First-principles data

| Compound | Symmetry | Case | experimental value | Theory | Remark | Result |
|---|---|---|---|---|---|---|
| Cs₂OsO₄ | I4̄2m, No. 121 | - | - | LDA | doubtful | directionally averaged hole effective mass (harmonic mean) 6.957 m_e |
| RbKNaSb | P3̄m1, No. 164 | - | - | MS1 | - | computed minimum direct energy gap 0.878 eV |
| alpha-cristobalite GeO2 | P41212 | neutral Ge vacancy, 24-atom cell, O-rich | - | SevenNet-l3i5 (machine-learned potential) | - | E_form 6.46 eV |
| Rb₂Tl₄TaNbSe₈ | P4̄2m, No. 111 | - | - | LDA | - | cell volume per atom 29.4 Å³ per atom |
| BaRhB | P4/nmm, No. 129 | - | - | r²SCAN+SOC | doubtful: it includes the strain energy of another functional's geometry | formation energy from the elements -0.47 eV per atom |
| Ba₃LaTa₂O₉ | P3̄m1, No. 164 | point defect Nb_Ta, 1 in every 6 substituted | - | r²SCAN-L | doubtful: it includes the strain energy of another functional's geometry | substitution energy 0.24 eV |
| CoAuSn₄ | - | (101̄0)-oriented slab, roughly 8 Å in thickness, a {211} face of the cubic parent, outermost tin substituted with antimony | - | PBEsol | doubtful: a label or description may not fit the structure that was computed | work function 4.44 eV |
| SrHfO₃ | Cmcm, No. 63 | point defect Mg_Sr (4-fold site), 12.5% Mg substitution | undoped SrHfO3 (cubic perovskite, Pm-3m): band gap 6.1 eV | WC | - | computed largest E_g near the Fermi energy 3.989 eV; computed occupied-unoccupied gap 3.989 eV |
| MnSnSb2O8 | Cmmm | neutral Mn-on-Sb antisite, 24-atom cell | - | r²SCAN-L | not the ground state | N(E) within ~0.4 eV of E_F 0.161 states/eV per atom; spin polarisation of the electronic states near the Fermi level 92.31 %; net magnetic moment of the simulation cell (spin only) 11.98 Bohr magnetons; maximum atom-resolved spin moment 4.077 Bohr magnetons |
| TiRh₂ | - | (010)-oriented slab, approx. thickness 8 Å, Ni instead of the outermost Rh | - | r²SCAN | - | work function 4.11 eV |
| Fe13In3 | Amm2 | - | - | PET-OMat-S (machine-learned potential) | - | Debye temperature from elastic constants 331.7 K |
| LaTaSi₃ | - | (112̄0)-oriented slab, slab thickness of about 9 Å, indexed in the ordered cell, Si atoms nearest the surface replaced with Sn | - | r²SCAN | - | work function 4.19 eV |
| BaHf3N4 | P63/mmc | Bi substituting for Hf (site 2 of 2), 1 in 18 | - | PBEsol | - | N(E) within ~0.4 eV of E_F 0.251 states/eV per atom |
| orthorhombic SrCuO₂ | - | (1 0 0) surface, 3.6-Å-thick slab | - | r²SCAN+D3(BJ)-ATM | - | N(E) within ~0.2 eV of E_F 0.281 states/eV per atom |
| Ta₃Al₂ | P4/mbm, No. 127 | (1 0 1) surface, 10.8-Å-thick slab | - | r²SCAN | - | work function 3.87 eV |
| Zr₂In | C2/m, No. 12 | - | - | PBEsol | without LO-TO splitting | highest phonon wavenumber at q = 0 (without LO–TO splitting) 200 cm^-1 |
| In₂AlPAs₂ | P3̄m1, No. 164 | (101̄0) surface, 6.7-Å-thick slab | - | r²SCAN+SOC | - | work function 4.26 eV |
| Ti₃MoN₂ | C2/m, No. 12 | - | - | PET-OMat-S (machine-learned potential) | - | formation energy from the elements -1.08 eV per atom |
| CsAuSe3 | C2/c | (100) surface, 9.1 Å film | - | r²SCAN+rVV10 | - | surface formation energy 0.30 J/m^2 |
| ordered Sn₀.₈Ge₀.₂Se | I4, No. 79 | (1 1 0) surface, 13.1-Å-thick slab | - | HISS | doubtful: it includes the strain energy of another functional's geometry | surface formation energy 0.12 J/m^2 |
| Sr₂Pd₄Sn₃As | P4̄m2, No. 115 | point defect Ni_Pd (site 3 of 3), 1 in every 16 substituted | - | BEEF-vdW | doubtful: it includes the strain energy of another functional's geometry | substitution energy 0.50 eV |
| MgLaSi₂ | I4₁/amd, No. 141 | (1 1 0) surface, 4.5-Å-thick slab | - | HSE06 | - | work function 3.49 eV |
| Chevrel-phase Mo₃Te₄ | - | point defect Cl_Te (3-fold site), 1 in every 16 substituted | - | SevenNet-l3i5 (machine-learned potential) | - | substitution energy -0.87 eV |
| Co | Fm3̄m, No. 225 | point defect Be_Co, 1 in every 27 substituted | - | PBEsol | - | N(E) within ~0.4 eV of E_F 1.123 states/eV per atom; spin polarisation of the electronic states near the Fermi level -57.06 %; net magnetic moment of the simulation cell (spin only) 40.68 Bohr magnetons; maximum atom-resolved spin moment 1.619 Bohr magnetons |